DFT results

HSE06 on r²SCAN geometries predicts that crystalline germanium (Fd-3m) with 3.4×10²⁰ cm⁻³ of tellurium impurities occupying 0.781% of the lattice sites (periodic array of neutral dopants, at the undoped r2SCAN lattice, no spin-orbit coupling, conduction band edge taken at L) (remark: this method missed its lab check; dopant states pin the Fermi level, so the carrier count is an estimate) has a Burstein–Moss shift ΔEBM (undoped host, rigid bands, same electron concentration) of 0.438 eV, an electron optical mass (pristine host, rigid-band model, same carrier concentration) of 0.162 mₑ and a bare plasma energy for the same number of electrons in the rigid bands of the undoped host of 2.26 eV.
GGA-PBEsol gives S on the Ru site at the coincidence interface between RuAl(110) and Ta-terminated TaN(0001) in the WC structure (one solute atom per 1.51 nm², matched at 6:10 surface cells, rotated by 24.7°, TaN strained by 1.6% and -0.5%) (remark: the same calculation in r2SCAN missed its lab check; an idealized interface, with no sites tried inside the TaN; the conductor would break within itself first) a change in Griffith work of interfacial separation per solute atom (Rice-Wang, negative if embrittling), solute on the RuAl fracture surface of -1.19 eV.
r²SCAN on r²SCAN+rVV10 geometries gives a surface Mo atom (bonded to 10 Mo, and to Cl and Ti of the adsorbate; 0.1 Å above the adsorbate-free surface's top heavy atom; one of 2 alike) beside the adsorbed product of the step TiCl2* → TiCl* + Cl* (earlier: TiCl4 dissociates at its bond to Cl, then the fragment gives Cl to the face) on bare Mo(110) slab (coverage 0.89 per nm²) (remark: the product may have lower forms) a ground-state Bader charge of Mo of 0.10 e, a q_Bader(Mo) with the core hole (hole charge included) of -0.36 e and an initial-state ΔBE(Mo 3d5/2) range across like atoms (max − min) of 0.09 eV.
RPBE gives vacancy-mediated Ge diffusion on the Si sublattice in fluorite-type CoSi2 [Fm-3m] (path: the lowest for long-range travel) (remark: not checked against measurements) a barrier height for migration of 1.61 eV.
GGA-PBEsol predicts that Y,Ta-codoped polar orthorhombic HfO2 (Pca2₁) with 6.25% Y and 6.25% Ta on the cation sites ((001) film at 0% biaxial strain, one quasi-random Hf28Y2Ta2O64 cell) (remark: not checked against measurements) has a direction-averaged clamped-strain static permittivity of 23.0, an out-of-plane static relative permittivity of the film, strain-clamped of 22.9, an average high-frequency dielectric constant ε∞ of 5.17, a static dielectric tensor component ε11 at fixed strain, with 1 along the long axis a of 20.5, a strain-clamped static dielectric constant εbb of 25.6 and a low-frequency dielectric constant along [001], the polar axis, at constant strain of 22.9.
PBEsol (partly with r²SCAN force constants) + T-matrix and Boltzmann transport gives a substitutional W impurity at the Zn site in ZnInGaO4 [R3m] (ordered model, charge +4, no free-carrier scattering, 1e20 defects/cm³, 300 K, relaxation-time approximation) (remark: the same calculation in r2SCAN missed its lab check on dopants that give free carriers; the defect's scattering is probably a little low; the real, disordered material conducts heat much less well) a frequency below which phonons carry 50% of the heat of 1.1 THz and a phonon MFP at 50% thermal conductivity accumulation of 380 nm.
r²SCAN-D4//PBE0-D3(BJ) gives the gas-phase reaction Co(acac)(C4H6) → Co(acac) + butadiene (C4H6: butadiene, acac: acetylacetonato) (remark: not checked against measurements; a ground state's spin is unsure) a bond strength as the dissociation enthalpy at T = 298 K of 231.9 kJ mol⁻¹.
r²SCAN+rVV10 gives bare NiAl(110) following iodine adsorption, 13.0 × 10¹⁴ cm⁻² I added (0.92 nm² cell) (remark: a rebuilt layer, which a real surface needn't reach) an initial-state mean Bader charge of the surface aluminum atoms that go on to bond 1 added I of 1.51 e, a mean net atomic charge (Bader) after modification, surface Al with 1 added I neighbours of 1.69 e, a starting mean length of the surviving Al–Ni back bonds at surface Al to which 1 added I will be bonded of 2.513 Å and a final mean length of surviving Al–Ni back bonds at surface Al coordinated by 1 added I of 2.470 Å.